With HSE06, we obtain for triclinic RbAgTe (space group P-1) a theoretical minimum direct band gap of 2.07 eV and a theoretical electronic band gap Eg with SOC included of 1.90 eV.

With r²SCAN, we obtain for monoclinic NiIn3 (space group Cm) a shear elastic modulus of 37 GPa and an E of 96 GPa.

With HSE06, we obtain for orthorhombic K3SeF (space group Pnma) a theoretical minimum direct band gap of 3.23 eV, a theoretical electronic band gap Eg with SOC included of 3.12 eV, a theoretical density of 2.60 g/cm3 and a formation energy with respect to competing phases of 16 meV per atom.

With r2SCAN+rVV10, we obtain for orthorhombic AcTaO4 (space group Pnma) a heat of formation of -3.57 eV/atom.

Calculations on alpha-SnO with r²SCAN yield a theoretical density of 6.25 g/cm3 and an atomization energy per atom of 4.41 eV/atom. Measurements on it find a density of 6.25 g/cm³ (tetragonal, PbO (red) type) and a cohesive energy of 833 kJ/mol, or 4.32 eV per atom (heats of formation).

With r²SCAN, we obtain for T2-MgAl2C2 (face: (0 0 1)) a relative area of the {0001} form in the equilibrium morphology of 26 %.

With the study of doping limits (r2SCAN+rVV10, against HSE06's band edges), we obtain for orthorhombic BaGa4Se7 (space group Pmn21) a p-type Fermi-level pinning energy above the valence-band maximum of -0.07 eV, an n-type doping limit below the conduction band minimum of 0.75 eV and a higher of the two doping limits, each measured into the gap from its band edge of 0.75 eV.

With r²SCAN, we obtain for monoclinic RbCu2PaS4 (space group C2/m) a theoretical energy band gap of 0.91 eV.

With r2SCAN+U+rVV10, we obtain for Li2Ni4O5 (space group P63mc) a theoretical density of 5.69 g/cm3 and a formation energy with respect to competing phases of 33 meV per atom.

With r2SCAN+rVV10, we obtain for tetragonal Be2SnSiP4 (space group I-4) a volume per atom of 18.1 A^3/atom.

Calculations on the (100) surface plane of monoclinic CuGaOS (space group P21/c) with the study of adsorption in HSE06+D4 (starting from r2SCAN's structures) yield a CO adsorption energy (HSE06+D4) of -0.54 eV.

With r2SCAN+rVV10, we obtain for monoclinic Na2LuBiTe4 (space group P2/m) a bulk modulus K of 34 GPa.

With BEEF-vdW, we obtain for hexagonal Ca2NiCuAs2 (space group P-6m2) a total magnetic moment per atom of 0.00 μB/atom.

Calculations on Cr3Ru2CdGe (space group P4/nmm) with r²SCAN yield a volume per atom of 14.8 A^3/atom.

With r²SCAN, we obtain for rhombohedral Sc3TlB5 (space group R-3m) a theoretical density of 5.93 g/cm3, an atomization energy per atom of 5.76 eV/atom and a total density of states (TDOS) at EF of 0.383 per eV per atom.

With r2SCAN+U, we obtain for MgCo2O4 (space group P4122) a theoretical energy band gap of 1.52 eV.

Calculations on BaMg2N2 (space group Pnma) with r²SCAN yield a heat of formation of -0.75 eV/atom.

With r²SCAN, we obtain for cubic NdNi4In (space group F-43m) a heat of formation of -0.29 eV/atom.

With r²SCAN, we obtain for Ti5In2B8 (space group P-3m1) a theoretical density of 5.64 g/cm3, a formation energy with respect to competing phases of 48 meV per atom, an atomization energy per atom of 6.08 eV/atom and a total density of states (TDOS) at EF of 0.32 per eV per atom.

Calculations on the (10-10) surface plane of hexagonal Ag3Zn4 (space group P63/m) with r²SCAN yield an electron work function of 4.46 eV.

Calculations on rhombohedral MgTeO3 (space group R-3) with r2SCAN+rVV10 yield a heat of formation of -1.94 eV/atom.

With HSE06, as a correction to r2SCAN+rVV10, we obtain for the (100) surface of TlNb3O8 (space group C2/m) (against: water) an ionization energy I from DFT-HSE06 of 6.45 eV and an EA (HSE06) of 3.15 eV.

Calculations on the (021) surface of Ni2AlSi (space group P21) (no spin) with r²SCAN yield a specific surface energy of 1.59 J/m2.

With r2SCAN+rVV10, we obtain for orthorhombic SiTe2 (space group Fdd2) a bulk modulus K of 19 GPa.